DFT results

Q: What does transition-state theory on optB88-vdW//r2SCAN+rVV10 give for the reaction HfCp(NMe2)3 → C11H22HfN3* + H* (by C-H scission; HfCp(NMe2)3 = (cyclopentadienyl)tris(dimethylamido)hafnium) at a full inhibitor layer of hexanethiol (bound by HexSH → C6H13S* + ½ H2; 5.7 per nm²), less one molecule per cell, on bare Ru(0001) (1.57 nm² cell, gas at 10 Pa) (remark: not checked against measurements; from a constrained structure, not a true saddle; the final products' energy is unknown; with estimated vibrations)?
A: The log10(r_net / s⁻¹) per site at 150 °C, competing reactions neglected is -54.1, the log10(r_net / s⁻¹) per site at 250 °C, competing reactions neglected is -45.1 and the log10(r_net / s⁻¹) per site at 350 °C, competing reactions neglected is -39.0.

Task: estimate the transition-state theory on r2SCAN+rVV10 result for the reaction Ru(tmm)(CO)3 → Ru(tmm)(CO)2* + CO (Ru(tmm)(CO)3 = tricarbonyl(trimethylenemethane)ruthenium) at a full inhibitor layer of butanoic acid (bound by nPrCOOH + OH* → C4H7O2* + H2O; 3.4 per nm²) on amorphous SiO2 with 4.1 OH per nm² (1.45 nm² cell, gas at 10 Pa) (remark: not checked against measurements; an unconfirmed saddle; one patch of a glass that a learned potential made; the separated products may be too high; the slab has a lower form; with estimated vibrations).
Answer: log10(r_net / s⁻¹) per site at 150 °C, competing reactions neglected -17.5, log10(r_net / s⁻¹) per site at 250 °C, competing reactions neglected -14.4 and log10(r_net / s⁻¹) per site at 350 °C, competing reactions neglected -12.4

Task: estimate the transition-state theory on optB88-vdW//r2SCAN+rVV10 result for the reaction N-H* + HfCl4 → N-HfCl3* + HCl at a full inhibitor layer of acetylacetone (enol) (bound by Hacac + NH2* → C5H7O2* + NH3; 3.4 per nm²), less one molecule per cell, on a-Si3N4 with an areal density of 4.3 per nm² for NH2 and 4.3 per nm² for NH (1.16 nm² surface unit cell, gas-phase pressure of 10 Pa) (remark: not checked against measurements; from a constrained structure, not a true saddle; its edge-sharing tetrahedra may be unusually reactive; one patch of a glass that a learned potential made; the separated products may be too high; the slab has a lower form; with estimated vibrations).
Answer: log10(r_net / s⁻¹) per site at 150 °C, competing reactions neglected -8.3, log10(r_net / s⁻¹) per site at 250 °C, competing reactions neglected -3.7 and log10(r_net / s⁻¹) per site at 350 °C, competing reactions neglected -2.5

Q: What does transition-state theory on rev-vdW-DF2//r2SCAN+rVV10 give for the reaction Mo(cht)(CO)3 → Mo(cht)(CO)2* + CO (Mo(cht)(CO)3 = tricarbonyl(cycloheptatriene)molybdenum) at a full inhibitor layer of acetylacetone (enol) (bound by Hacac + OH* → C5H7O2* + H2O; 3.6 per nm²) on amorphous Al2O3 film surface with an areal OH density of 7.2/nm² (1.11 nm² surface unit cell, gas-phase pressure of 10 Pa) (remark: not checked against measurements; a surface atom is drawn up, over an unknown barrier; an unconfirmed saddle; one patch of a glass that a learned potential made; the slab has a lower form; with estimated vibrations)?
A: The log10(r_net / s⁻¹) per site at 150 °C, competing reactions neglected is -28.5, the log10(r_net / s⁻¹) per site at 250 °C, competing reactions neglected is -23.5 and the log10(r_net / s⁻¹) per site at 350 °C, competing reactions neglected is -20.0.

Q: What does transition-state theory on rev-vdW-DF2//r2SCAN+rVV10 give for the reaction MoOF4 → MoOF3* + F* at a full inhibitor layer of aniline (bound by aniline → C6H6N* + ½ H2; 2.6 per nm²) on Mo(110) (clean surface) (1.54 nm² surface unit cell, gas-phase pressure of 10 Pa) (remark: not checked against measurements; each molecule is taken to wait as the bound ion; its electronic state is in doubt; the adsorbed precursor is ionized, so this holds only at about one per cell; the inhibitors move aside, over an unknown barrier; the product can fall back, so it assumes a further step that takes 1 s; the top may be a constrained point on the way into the layer; with estimated vibrations)?
A: The log10(r_net / s⁻¹) per site at 250 °C, competing reactions neglected is -4.6, the log10(r_net / s⁻¹) per site at 400 °C, competing reactions neglected is -5.8 and the log10(r_net / s⁻¹) per site at 550 °C, competing reactions neglected is -7.1.

Task: estimate the transition-state theory on HSE06-D3(BJ)//r2SCAN+rVV10 result for the reaction O-[C5H13O2Si]* + Hf(MeCp)2Me(OMe) → O-Hf(MeCp)2(OMe)* + [C5H13O2Si]Me* (Hf(MeCp)2Me(OMe) = methoxo(methyl)bis(methylcyclopentadienyl)hafnium) at a full inhibitor layer of trimethoxy(propyl)silane (bound by Si(nPr)(OMe)3 + H* → SiC5H13O2* + CH4O; 2.5 per nm²), less one molecule per cell, on amorphous HfO2 film surface with an areal OH density of 6.7/nm² (1.19 nm² surface unit cell, gas-phase pressure of 10 Pa) (remark: not checked against measurements; a spectator ligand has slipped on or left its metal; an unconfirmed saddle; one patch of a glass that a learned potential made; the product can fall back, so it assumes a further step that takes 1 s; with estimated vibrations).
Answer: log10(r_net / s⁻¹) per site at 150 °C, competing reactions neglected -17.8, log10(r_net / s⁻¹) per site at 250 °C, competing reactions neglected -17.6 and log10(r_net / s⁻¹) per site at 350 °C, competing reactions neglected -17.5

Q: What does transition-state theory on optB88-vdW//r2SCAN+rVV10 give for the reaction Hf(NMe2)4 → C8H23HfN4* + H* (by C-H scission; Hf(NMe2)4 = tetrakis(dimethylamido)hafnium) at a full inhibitor layer of pyridine (bound by pyridine → C5H4N* + ½ H2; 4.7 per nm²) on Cu(111) (clean surface) (1.48 nm² surface unit cell, gas-phase pressure of 10 Pa) (remark: not checked against measurements; a product has no bond to the surface, and might desorb; assumes that the H is carried off; the inhibitors move aside, over an unknown barrier; with estimated vibrations)?
A: The log10(r_net / s⁻¹) per site at 150 °C, competing reactions neglected is -28.7, the log10(r_net / s⁻¹) per site at 250 °C, competing reactions neglected is -24.3 and the log10(r_net / s⁻¹) per site at 350 °C, competing reactions neglected is -21.2.

Q: What does transition-state theory on rev-vdW-DF2//r2SCAN+rVV10 give for the reaction MoCp2H2 → MoH(C5H5)2* + H* (MoCp2H2 = bis(cyclopentadienyl)dihydridomolybdenum) at a full inhibitor layer of acetic acid (bound by AcOH → C2H3O2* + ½ H2; 7.4 per nm²), less one molecule per cell, on W(110) (clean surface) (1.48 nm² surface unit cell, gas-phase pressure of 10 Pa) (remark: not checked against measurements; from a constrained structure, not a true saddle; its electronic state is in doubt; the final products' energy is unknown; the inhibitors move aside, over an unknown barrier; with estimated vibrations)?
A: The log10(r_net / s⁻¹) per site at 150 °C, competing reactions neglected is -36.6, the log10(r_net / s⁻¹) per site at 250 °C, competing reactions neglected is -29.8 and the log10(r_net / s⁻¹) per site at 350 °C, competing reactions neglected is -25.1.

Q: What does transition-state theory on HSE06-D3(BJ)//r2SCAN+rVV10 give for the reaction Ru(EtCp)2 → C14H17Ru* + H* (by C-H scission; Ru(EtCp)2 = bis(ethylcyclopentadienyl)ruthenium) at a full inhibitor layer of aniline (bound by aniline + OH* → C6H6N* + H2O; 4.2 per nm²) on Cu2O(100) with 5.6 bridging OH per nm² (a model of copper's native oxide) (1.43 nm² cell, gas at 10 Pa) (remark: not checked against measurements; a surface atom is drawn up, over an unknown barrier; from a constrained structure, not a true saddle; the final products' energy is unknown; with estimated vibrations)?
A: The log10(r_net / s⁻¹) per site at 150 °C, competing reactions neglected is -37.4, the log10(r_net / s⁻¹) per site at 250 °C, competing reactions neglected is -30.3 and the log10(r_net / s⁻¹) per site at 350 °C, competing reactions neglected is -25.5.

Task: estimate the transition-state theory on rev-vdW-DF2//r2SCAN+rVV10 result for the reaction Hf(NMe2)4 → C8H23HfN4* + H* (by C-H scission, with the H going to the surface's N; Hf(NMe2)4 = tetrakis(dimethylamido)hafnium) on TiN (100), bare (1.16 nm² surface unit cell, gas-phase pressure of 10 Pa) (remark: this method missed its lab check on sticking probabilities; crowded by its periodic images; the product can fall back, so it assumes a further step that takes 1 s; with estimated vibrations).
Answer: log10(r_net / s⁻¹) per site at 150 °C, competing reactions neglected -13.8, log10(r_net / s⁻¹) per site at 250 °C, competing reactions neglected -11.5, log10(r_net / s⁻¹) per site at 350 °C, competing reactions neglected -10.2 and log10(r_net / s⁻¹) per site at 450 °C, competing reactions neglected -11.5

Q: What does transition-state theory on r2SCAN+rVV10 give for the reaction HfCp(OMe)3 → Hf(OMe)3* + C5H5* (HfCp(OMe)3 = (cyclopentadienyl)trimethoxohafnium) on bare Co(0001) (0.84 nm² cell, gas at 10 Pa) (remark: this method missed its lab check on sticking probabilities; crowded by its periodic images; the product can fall back, so it assumes a further step that takes 1 s; the saddle covers only part of the step; the saddle may be that of another motion; with estimated vibrations)?
A: The log10(r_net / s⁻¹) per site at 150 °C, competing reactions neglected is 4.0, the log10(r_net / s⁻¹) per site at 250 °C, competing reactions neglected is 4.0, the log10(r_net / s⁻¹) per site at 350 °C, competing reactions neglected is 2.8 and the log10(r_net / s⁻¹) per site at 450 °C, competing reactions neglected is 0.1.